Simulation summary

Task: estimate the r2SCAN+rVV10 result for monoclinic Cs2PuBr4Cl2 in C2/m.
Answer: formation energy -2.05 eV/atom

Task: estimate the r2SCAN+U result for BaFeMo2O8 in C2/m.
Answer: formation energy -2.23 eV/atom

Task: estimate the r2SCAN result for Ba2NiIr3Sn4 in P-4m2.
Answer: formation energy -0.44 eV/atom

Task: estimate the r2SCAN result for monoclinic CuAu4Ge in C2/m.
Answer: formation energy 0.08 eV/atom

Q: What does r2SCAN+rVV10 give for monoclinic caesium hexachlorotantalate (CsTaCl6) in C2/c?
A: The formation energy is -1.93 eV/atom.
Measurements on CsTaCl6 (phase not stated) find a formation enthalpy of -1410 kJ/mol (single crystal, 298 K).

Q: What does r2SCAN give for monoclinic RbLuP2O7 in P2_1/c?
A: The formation energy is -2.90 eV/atom.

Q: What does r2SCAN give for monoclinic PbBi2F8 in C2/m?
A: The formation energy is -2.58 eV/atom.

Task: estimate the r2SCAN result for LaPt5Sb in R-3.
Answer: formation energy -0.79 eV/atom